With LDA on r2SCAN+rVV10 geometries, we obtain for a free-standing (010) film of 6 cation layers cut from antipolar orthorhombic (Pbca) HfO2 (indexed on a 10.0 × 5.2 × 5.0 Å cell, with 2 H2O taken up on each face per 50 Å² cell) (remark: not checked against measurements) a ΔE vs. bulk m-phase (P21/c) and free H2O at 0 K of 124.2 meV per cation and a parent-crystal ΔE vs. bulk monoclinic (P21/c) of 28.9 meV per cation. With r2SCAN+rVV10, we obtain for a free-standing (101) film of 8 cation layers cut from tetragonal (P42/nmc) Hf0.5Zr0.5O2 (indexed on a 3.6 × 3.6 × 5.2 Å cell, Hf and Zr in alternate planes, with 4 H2O taken up on each face per 45 Å² cell) (remark: not checked against measurements) a ΔE vs. bulk m-phase (P21/c) and free H2O at 0 K of 44.3 meV per cation and a parent-crystal ΔE vs. bulk monoclinic (P21/c) of 94.9 meV per cation. Calculations on a Pca2_1 ZrO2 (100) slab in vacuum (2 cation layers) (P ∥ c, 2 H2O(ads) per face, 26 Å² cell) with PBEsol on r2SCAN+rVV10 geometries (remark: not checked against measurements) yield a ΔE vs. bulk m-phase (P21/c) and free H2O at 0 K of -102.8 meV per cation and a parent-crystal ΔE vs. bulk monoclinic (P21/c) of 52.3 meV per cation.